{"formula": "hydroxylated β-phase Ga2O3(010) surface, with terminal and bridging OH densities of 5.8 and 5.8 nm⁻²", "case": "reaction O-H* + SiH2Cl2 → O-SiH2Cl* + HCl (first ligand exchange), periodic cell with a 1.37 nm² cross section", "xc": "r2SCAN+rVV10", "remark": "this method missed its lab check on barriers; a higher saddle may lie on the way; a lower path may exist; other bonds change too", "activation energy barrier relative to an intermediate state [eV]": 1.17, "E(TS) − E(separated reactants) [eV]": -0.19, "reverse barrier from an intermediate [eV]": 1.53, "overall activation energy (maximum energy increase from any state to any later state, including desorption) [eV]": 1.51}
{"formula": "single F atom adsorbed on Nb(100)", "xc": "r2SCAN+rVV10", "remark": "this method missed its lab check on barriers", "surface migration energy by the hopping mechanism, easiest direction [eV]": 0.269}
{"formula": "ordered Hf0.5Zr0.5O2", "sg": "Pc", "case": "complex formed by a Si atom occupying a Hf lattice site and a Mg atom occupying a Hf lattice site, polar orthorhombic phase, Hf and Zr in alternate (001) planes, charge -1, spin 1/2, about C1 symmetry, nucleus: Zr with 7 O at 2.10 to 2.22 Å, 2.15 Å from the atom with the most spin", "xc": "PBEsol on HSE06 geometries", "remark": "this charge is never the stable one; the sign means little, as η is near 1", "quadrupolar coupling constant of ⁹¹Zr [MHz]": -17.3}
{"formula": "a-InGaO (In:Ga = 1:5)", "case": "In atom (bonded to 4 O and 1 H; to 5 O without the defect; 1.80 Å from the defect) at interstitial H (charge -1; as H on metal; nearest metals Ga at 1.7 Å, In at 1.8 Å, Ga at 2.3 Å, In at 2.8 Å and Ga at 3.6 Å)", "xc": "DFT-r2SCAN", "remark": "such values missed their lab check, which had only other elements; a learned potential made the glass; usually not the lowest form at this charge", "QCC C_Q for In-115 [MHz]": -243, "electric-field-gradient (EFG) asymmetry η": 0.43}
{"formula": "O interstitial near the o-Hf0.5Zr0.5O2(100)/a-SiO2 interface", "case": "0.4 Å into the orthorhombic Hf0.5Zr0.5O2 from interface 2, bonded to 1 Hf + 1 Si + 1 Zr at charge +2, bonded to 1 Hf + 1 Si + 1 Zr at charge -2", "xc": "DFT-HSE06", "remark": "one site in one model; the defect moves or rebonds away from this site", "integrated spin density in charge state -2 [Bohr magnetons]": 0.00, "closest-neighbor bond length of the O atom, to Si, charge state -2 [Å]": 1.632, "IAO charge on the oxygen atom (q = -2) [e]": -0.84}
{"formula": "clean Rh(111) surface", "case": "surface Rh atom (bonded to 9 Rh, and to Cl of the adsorbate; level with the adsorbate-free surface's top heavy atom; one of 6 alike) beside intact adsorbed WCl6, coverage 1.01 × 10¹⁴ cm⁻²", "xc": "r2SCAN ΔSCF on r2SCAN+rVV10 geometries", "remark": "its lab check passed, but had no case like this; at best metastable, as a reacted form is lower", "BE(Rh 3d5/2) relative to the Fermi edge with single-line experimental calibration [eV]": 306.96, "Rh 3d5/2 BE shift from the substrate signal [eV]": -0.26, "Rh 3d5/2 CLS in the initial-state approximation, relative to the substrate peak [eV]": -0.36, "final-state component of the Rh 3d5/2 CLS (referenced to the substrate line) [eV]": 0.10}
{"formula": "copper", "sg": "Fm-3m", "case": "decohesion at a (111) layer of silver atoms substituting for copper, 2.01 Ag atoms/nm² (1 per 9 primitive surface cells), charge-neutral supercell, cleaved between atomic layers 2.06 Å apart", "xc": "DFT-r2SCAN", "remark": "not checked against measurements", "energy per unit cross-sectional area to cleave into two relaxed surfaces [J/m²]": 2.96}
{"formula": "In at the Σ19 (116)[1-10] STGB in bcc Mo", "case": "0.61 nm² per solute atom", "xc": "DFT-r2SCAN", "remark": "this method missed its lab check", "E_seg,min (from a bulk Mo substitutional site, negative if bound) [eV]": -1.33}
{"formula": "Si-doped AlSb (F-43m, 5.4×10²⁰ cm⁻³, 3.12% of Sb sites substituted)", "case": "ordered neutral dopants, r2SCAN+rVV10 lattice parameters of the pristine host, spin-orbit coupling neglected", "xc": "LAK on r2SCAN geometries", "remark": "not checked against measurements", "number of delocalised holes introduced per dopant": 1}
{"formula": "the reactant complex of the gas-phase ligand exchange Sc(acac)3 + AlH3 → ScH(acac)2 + AlH2(acac)", "case": "singlet; acac: acetylacetonate", "xc": "ωB97X-D3(BJ)", "r(Al–O) for the bond made in the reaction [Å]": 1.95, "aluminum-oxygen bond order from Mayer analysis for the bond that the reaction forms": 0.47}
{"formula": "4H-carborundum", "case": "Cd atom occupying a Si lattice site, 4H polytype, charge +1, spin 3/2, on the hexagonal site of Si, about C3v symmetry, nucleus: C with 4 Si at 1.88 to 1.89 Å, 2.88 Å from the atom with the most spin, mean of 3 alike, the higher in isotropic coupling's size of 2 such", "xc": "r2SCAN on HSE06 geometries", "atomic spin population (Voronoi partitioning) [electrons]": 0.047}
{"formula": "sinoite (disilicon dinitride oxide)", "case": "complex formed by a N antisite on the O site and an Al atom occupying a Si lattice site, charge 0, spin 1, about C1 symmetry, nucleus: O with 2 Si at 1.62 to 1.63 Å, 5.16 Å from the atom with the most spin", "xc": "r2SCAN on HSE06 geometries", "remark": "in a test radical the isotropic part was over 25% off the all-electron value", "a_iso(¹⁷O) [MHz]": -1.66, "¹⁷O dipolar hyperfine coupling T (A∥ = a_iso + 2T) [MHz]": -0.33}
{"formula": "zircon-type hafnium(IV) silicate", "case": "complex formed by a P atom occupying a Si lattice site and an Al atom occupying a Si lattice site, ground-state configuration in each charge state", "xc": "DFT-HSE06", "remark": "not checked against measurements", "(+/0) donor level above the valence band [eV]": 0.42, "pressure coefficient of the (+1/0) transition level relative to the valence band maximum [meV/GPa]": -4, "pressure coefficient of the energy separation from the (+1/0) level up to the CBM [meV/GPa]": 29}
{"formula": "TaF4–F bond-breaking step TaF5* → TaF4* + F* on Al-terminated Al3Ta(110) with 7.2 CH3 nm⁻² preadsorbed", "case": "simulation cell of 1.4 nm² in the surface plane", "xc": "RPBE//rev-vdW-DF2", "remark": "the layer has a lower arrangement that the search missed; the saddle has no imaginary mode on a rigid slab; the layer rearranges into a lower form than its reference", "difference in gas-referenced transition-state energy between the covered and clean surfaces (covered − clean) [eV]": 2.75}
{"formula": "AlZr3", "sg": "Pm-3m", "case": "randomly distributed Al vacancies, c = 5.8/100 per lattice site, or 23% relative to Al sites only", "xc": "LDA on PBEsol geometries", "N(E_F) [states/(eV atom)]": 0.80}
{"formula": "amorphous 1:3:2 indium-gallium-zinc oxide", "case": "Zn atom (neighbours O at 1.87, 1.92, 1.97 and 2.30 Å; nearest metal Ga at 2.87 Å; 2.61 Å from the defect) at an O vacancy (charge +2; the missing O was bonded to 2 Ga and 1 Zn; nearest metals Ga at 1.9 Å, Zn at 2.6 Å, Ga at 2.6 Å, Ga at 3.3 Å and Zn at 3.4 Å)", "xc": "DFT-r2SCAN", "remark": "not checked against measurements; a learned potential made the glass; without the cell's charged background, about 0.2 eV higher per unit of positive charge; with the core hole its sign may differ", "ΔE_B(Zn 1s, initial state) with respect to the pristine-film Zn average [eV]": 0.06, "initial-state chemical shift of the Zn 1s XPS binding energy from the same atom's defect-free value [eV]": -0.20}
{"formula": "adsorbed HCl on CoAl(110) (mixed Al/Co termination, Cl precoverage 7.7 nm⁻²)", "case": "simulation cell of 0.91 nm² in the surface plane", "xc": "rev-vdW-DF2", "net Bader charge of the adsorbate [e]": -0.01, "change in work function due to adsorption [eV]": 0.21, "wavenumber of the stiffest harmonic adsorbate mode [cm-1]": 2736}
{"formula": "pristine (-111) facet of m-ZrO2", "case": "O atom (in C12H10Co2O6; bonded to C; one of 4 alike) of reacted dicobalt hexacarbonyl tert-butylacetylene (rearranged), coverage 0.75 × 10¹⁴ cm⁻²", "xc": "r2SCAN ΔSCF on r2SCAN+rVV10 geometries", "remark": "not checked against measurements; other products may be lower", "initial-state part of the O 1s shift (relative to O bonded to C in gaseous CCTBA) [eV]": 0.62}
{"formula": "a-InGaO (In:Ga = 2:1)", "case": "Ga atom (bonded to 4 O at 1.84 to 1.87 Å), non-defective cell, melt-quench realization 3", "xc": "HSE06 on r2SCAN geometries", "remark": "such values missed their lab check; a learned potential made the glass", "C_Q(⁷¹Ga) [MHz]": 18.5}
{"formula": "a-InZnO (In:Zn = 2:1)", "case": "O atom (bonded to 2 In and 2 Zn; 2.90 Å from the defect) at interstitial H (charge -1; as H on metal; nearest metals Zn at 1.7 Å, In at 2.1 Å, In at 3.0 Å, Zn at 3.3 Å and In at 3.9 Å)", "xc": "LAK on r2SCAN geometries", "remark": "such values missed their lab check; a learned potential made the glass; usually not the lowest form at this charge", "¹⁷O quadrupole coupling C_Q (eQV_zz/h) [MHz]": 1.22}
{"formula": "O/Ru(0001) at θ = 1/4 ML, hcp hollow sites, (2×2)", "case": "band of the skeletal bend at CH bonded to two C and Pt (mixed with the rock of CH2 bonded to C and Ru; antisymmetric Pt-C stretch of CH3 bonded to Pt; one mode per cell) at the reacting site after the step Pt(MeCp)Me3 → C9H15Pt* + H* (Pt(MeCp)Me3 dissociates at a C-H bond of the ring's methyl), lateral cell size 1.0 nm²", "xc": "rev-vdW-DF2", "remark": "not checked against measurements; the product may have lower forms", "integrated IR absorption intensity per cell, polarised along the surface normal [km/mol]": 0.4}
{"formula": "clean Pt(111) surface", "case": "Ga atom (in C2H6Ga; bonded to 2 C, and to 3 Pt of the surface) of the adsorbed product of the step GaMe3 → GaMe2* + Me*, coverage 0.94 × 10¹⁴ cm⁻²", "xc": "r2SCAN on r2SCAN+rVV10 geometries", "remark": "the program warned about the relaxation's electronic state; the product may have lower forms", "Bader atomic charge q(Ga) in the electronic ground state [e]": 1.11, "final-state Bader charge of Ga, including the core-hole charge [e]": 1.23, "screening electrons gained by the adsorbate with the core hole (Bader count, which overstates charge transfer)": 0.79}
{"formula": "indium monophosphide", "case": "In antisite on the P site, charge +2, spin 1, about C3v symmetry, nucleus: In with 4 P at 2.55 to 2.59 Å, 6.3 Å from the atom with the most spin, mean of 3 alike", "xc": "r2SCAN on HSE06 geometries", "remark": "the ground state is unsure; the isotropic part lacks core polarization; in a test radical the isotropic part was over 25% off the all-electron value", "A_iso(¹¹⁵In) [MHz]": 20.6, "axial component of the ¹¹⁵In hyperfine tensor, (A∥ − a_iso)/2 [MHz]": 3.15}
{"formula": "α-quartz SiO2(0001), geminal silanol density 9.7 nm⁻², loaded with 5.6 nm⁻² HCl", "case": "one impact of a neutral 25 eV Ar atom, normal incidence at 0 K, aimed 0.1 Å off the highest Si, the path missing an Cl 0.6 Å above the top by 1.22 Å and an Si 1.1 Å below the top by 0.10 Å, when the force on the projectile is largest", "xc": "r2SCAN molecular dynamics", "remark": "the total energy wasn't well conserved; one trajectory, not a mean", "instantaneous projectile kinetic energy [eV]": 14.71}
{"formula": "O dangling bond (backed by one Si) with added H near the interface of amorphous SiO2 on monolayer MoS2", "case": "a-SiO2 side of interface 1, d = 1.1 Å", "xc": "HSE06+D3(BJ)", "remark": "one site in one model; shallow levels aren't counted; a lower structure may be missing", "most stable charge state from VBM to CBM of ML MoS2 [e]": 0.00}
{"formula": "hafnium(IV) oxide(100) surface", "sg": "P4_2/nmc", "case": "tetragonal structure, 17.9 Å slab, relaxed in the 1×1 cell, cut between atomic planes 1.79 Å apart, with Hf and O outermost on both sides, for the outermost O atom", "xc": "DFT-r2SCAN", "remark": "may depend on the slab's thickness", "out-of-plane displacement Δz from the bulk site (positive outward) [Å]": 0.20, "lateral atomic relaxation from the bulk-truncated position [Å]": 0.95, "Bader effective charge Q [e]": -1.32, "d_min(O-Hf) [Å]": 2.093}
{"formula": "gallium mononitride", "case": "complex formed by a Li atom occupying a Ga lattice site and a Fe atom occupying a Ga lattice site, charge -1, spin 3, about Cs symmetry, nucleus: Ga with 4 N at 1.94 to 1.95 Å, 3.21 Å from the atom with the most spin, mean of 2 alike", "xc": "r2SCAN on HSE06 geometries", "remark": "a state with opposed spins is lower; not HSE06's ground state; the isotropic part lacks core polarization; in a test radical the isotropic part was over 25% off the all-electron value", "isotropic hf interaction constant a of ⁶⁹Ga [MHz]": 6.59, "Ga-69 dipolar hyperfine constant A_dip (A∥ = A_iso + 2A_dip) [MHz]": 0.71}
{"formula": "AlN, layered hexagonal, buckling suppressed by constraint, cation-site dopants Ca (8.33%) and Zr (8.33%)", "case": "in-plane lattice fixed to that of wurtzite (0001) at 0% biaxial strain, one Al40Ca4Zr4N48 special quasirandom structure", "xc": "r2SCAN+rVV10", "average Bader charge of Al [e]": 2.51, "average Bader charge of Ca [e]": 1.36, "average Bader charge of Zr [e]": 2.31, "average Bader charge of N [e]": -2.40}
{"formula": "clean MgO(100)", "case": "reaction MgCl2(NMe3)* + NMe3(g) → MgCl2(NMe3)2* at a top Mg atom (originally bonded to 5 O), lateral cell area of 1.41 nm²", "xc": "r2SCAN+rVV10", "remark": "not checked against measurements; a state may be metastable", "energy of reaction for ligand uptake [eV]": -0.35}
{"formula": "S out-diffusion at the stepped Ir(211) surface", "case": "1.4 S/nm², subsurface (≤ 2.15 Å deep) → surface, most stable site of each", "xc": "RPBE on rescaled rev-vdW-DF2 geometries", "remark": "not checked against measurements; a host atom moved far off its site; the saddle leads to a state with a displaced host atom", "ZPE-uncorrected overall barrier [eV]": 0.15}
{"formula": "beta-trisilicon tetranitride", "sg": "P6_3/m", "case": "C atom occupying a N lattice site, Wyckoff 2c N site on the 3-fold axis, charge state +1, off-centre C, phonon–carrier scattering neglected, orientation-averaged", "xc": "HSE06 (partly with r2SCAN force constants) + T-matrix and Boltzmann transport", "remark": "the same calculation in r2SCAN missed its lab check on dopants that give free carriers; the defect's scattering is probably a little low; this method makes the pure crystal's conductivity far too high", "κ_ph (T = 300 K, n_def = 1 × 10¹⁷ cm⁻³) [W/m-K]": 204, "lattice thermal conductivity at 300 K for a defect concentration of 1 × 10¹⁸ cm⁻³ [W/m-K]": 203, "κ_lat(300 K) at a defect concentration of 1×10¹⁹ cm⁻³ [W/m-K]": 192, "κ_L at 300 K with 1 × 10²⁰ defects/cm³ [W/m-K]": 140, "k_L (300 K, defect conc. 1e21 cm⁻³) [W/m-K]": 68.0}
{"formula": "the aqueous cleavage of the Si-O bond of Si(OH)-O at a corner of the cage Si4O6, whose other corners bear H (a cluster model of SiO2) by water (helped by H3PO4)", "case": "3 further explicit waters, etchant at 1 mol/L, associative path", "xc": "PBE0-D3(BJ)/SMD//B3LYP-D4", "remark": "this method missed its lab check; the change with temperature is unreliable", "log₁₀(k_TST/s⁻¹) per bond (80 °C, [etchant] = 1 M)": 2.7, "log₁₀(k_TST/s⁻¹) per bond (160 °C, [etchant] = 1 M)": 2.6}